Calculated properties

With r²SCAN-D4//ωB97X-D3(BJ), we obtain for gaseous TiMe3 (name: trimethyltitanium) (remark: not checked against measurements; a ground state's spin is unsure) an adiabatic electron affinity of 0.38 eV and an anion vertical detachment energy of 0.74 eV.